Computed values

1. RaTcI₆ (space group R-3m, No. 166): r²SCAN+rVV10 calculated band gap 0.70 eV
2. NaSbTeSe (space group Cm, No. 8): HSE06+D3 ΔE_f -0.61 eV/atom
3. Na₂WTcO₆ (space group P2₁/c, No. 14): HSE06 bandgap calculated with the HSE06 hybrid functional 1.19 eV
4. Ba2H2B2O5(OH)2 (space group C2): r²SCAN+rVV10 shear modulus 40 GPa, modulus of elasticity in tension 100 GPa
5. BaMg₄GeAs₂ (space group P4/mmm, No. 123): r²SCAN volume 24.4 A^3/atom
6. KNaMn4As4 (space group P4/mmm): r²SCAN ΔE_f -0.59 eV/atom
7. Li₃Mn₂NbO₆ (space group C2/m, No. 12): r²SCAN+U total magnetic moment per atom 0.00 Bohr magnetons per atom
8. MgNiGe₂O₆ (space group C2/c, No. 15): PBEsol+DMFT at 600 K, paramagnetic largest instantaneous local magnetic moment along one axis from DMFT 1.91 μB, maximum persistent local magnetic moment along one axis in the paramagnetic state (DMFT) 1.9 μB, PM-phase electronic gap within DMFT 3.7 eV
9. GaRuO4 (space group I41md): r²SCAN calculated density 6.30 g/cm^3, cohesive energy (E_coh) 4.88 eV/atom
10. ZrZnAl2 (space group P4/mmm): r²SCAN calculated density 5.24 g/cm^3, energy above the convex hull of competing phases -14 meV atom⁻¹, cohesive energy (E_coh) 4.10 eV/atom, N(E_F) 0.25 per eV per atom
11. CsSbBr₆ (space group F-43m, No. 216): r²SCAN ΔE_f -0.93 eV/atom
12. GaAlSi₂O₆ (space group P1, No. 1): r²SCAN volume 14.7 A^3/atom